Calculated properties

Ru(0001)-(2×2) with 0.25 ML of O in hcp sites, Si atom (in ClHSi; bonded to H and Cl, and to O and Ru of the surface) of reacted SiH2Cl2 (split into ClHSi (on O and Ru), H (on Ru) and Cl (on Ru)), coverage 0.99 per nm² by RPBE ΔSCF on r2SCAN+rVV10 geometries (remark: not checked against measurements; other products may be lower) => ΔBE(Si 2p3/2) vs. Si bonded to 2 H and 2 Cl in SiH$_2$Cl$_2$(g) after adding Φ of the adsorbate-free surface -3.24 eV
bare RuAl(110), Si atom (in C6H15NSi; bonded to H and N, and to 2 Ru and Al of the surface) of reacted SiH3(NiPr2) (split into C6H15NSi (on Al and Ru) and 2 × H (on Ru)), coverage 1.00 per nm² by r2SCAN ΔSCF on r2SCAN+rVV10 geometries (remark: not checked against measurements; other products may be lower) => Si 2p3/2 CLS (reference: Si bonded to 3 H and N in SiH$_3$(NiPr$_2$) gas, WF of the adsorbate-free surface added) -1.90 eV, initial-state part of the Si 2p3/2 shift (relative to Si bonded to 3 H and N in gaseous SiH3(NiPr2), after adding the adsorbate-free surface's work function) 1.19 eV, final-state (screening) part of the Si 2p3/2 shift (relative to Si bonded to 3 H and N in gaseous SiH3(NiPr2), after adding the adsorbate-free surface's work function) -3.09 eV
Ir(111)-(2×2) with 0.25 ML of O in fcc sites, Si atom (in Cl3Si; bonded to 3 Cl, and to O of the surface) of reacted SiCl4 (split into Cl3Si (on Ir and O) and Cl (on Ir)), coverage 0.98 per nm² by RPBE ΔSCF on r2SCAN+rVV10 geometries (remark: not checked against measurements; other products may be lower) => XPS chemical shift of Si 2p3/2 vs. Si bonded to 4 Cl in SiCl$_4$(g) (adsorbate-free surface work function added) -2.42 eV
bare α-Al2O3(0001), Si atom (in CH3Cl2Si; bonded to C and 2 Cl, and to O of the surface) of reacted SiMeCl3 (split into CH3Cl2Si (on Al and O) and Cl (on Al)), coverage 0.73 per nm² by PBEsol ΔSCF on r2SCAN+rVV10 geometries (remark: not checked against measurements; other products may be lower) => core-level Si 2p3/2 binding-energy shift (relative to Si bonded to C and 3 Cl in gaseous SiMeCl3) -1.11 eV
amorphous SiO$_2$ surface at a coverage of 4.1 OH per nm², Si atom (in ClH2OSi; bonded to H, O and Cl, and to O of the surface) of the adsorbed product of the step O-SiHCl2* + H2O → O-SiHCl(OH)* + HCl (earlier: SiHCl3 binds at O-H and loses Cl as HCl), coverage 0.69 per nm² by r2SCAN ΔSCF on r2SCAN+rVV10 geometries (remark: not checked against measurements; one small patch, and a learned potential made the glass; the surface is metastable, as it has a lower form; the product may have lower forms) => shift in silicon 2p3/2 binding energy from that of silicon bonded to H and 3 Cl in SiHCl$_3$ vapour -1.00 eV, initial-state part of the Si 2p3/2 shift (relative to Si bonded to H and 3 Cl in gaseous SiHCl3) -0.77 eV, final-state (screening) part of the Si 2p3/2 shift (relative to Si bonded to H and 3 Cl in gaseous SiHCl3) -0.23 eV
clean m-HfO$_2$(-111), Si atom (in SiH3; bonded to 3 H, and to 2 Hf of the surface) of reacted Si2H6 (split into SiH3 (on O) and SiH3 (on Hf)), coverage 0.76 per nm² by HSE06 ΔSCF on r2SCAN+rVV10 geometries (remark: not checked against measurements; other products may be lower) => Si 2p3/2 core-level shift (CLS) from the line of Si with bonds to 3 H and to Si in gas-phase Si$_2$H$_6$ -2.04 eV
pristine TiN(100), Si atom (bonded to 3 H and N, and to N of the surface) of intact adsorbed trisilylamine, coverage 0.86 per nm² by RPBE ΔSCF on r2SCAN+rVV10 geometries (remark: not checked against measurements; at best metastable, as a reacted form is lower) => Si 2p3/2 CLS (reference: Si bonded to 3 H and N in SiH$_3$(NSi$_2$H$_6$) gas, WF of the adsorbate-free surface added) -2.75 eV
bare Si(100) in the p(2×2) buckled-dimer reconstruction, Si atom (bonded to 4 O) of intact adsorbed Si(OEt)4, coverage 0.85 per nm² by HSE06 ΔSCF on r2SCAN+rVV10 geometries (remark: not checked against measurements; at best metastable, as a reacted form is lower) => core-level Si 2p3/2 binding-energy shift (relative to Si bonded to 4 O in gaseous Si(OEt)4) 0.88 eV